Simulation summary

Interstitial B at the I2 stacking fault on (0001) in Os (P63/mmc) was studied in RPBE on r²SCAN geometries (remark: not checked against measurements), where its minimum segregation energy over the fault sites (E_seg < 0 when bound) equals -1.686 eV.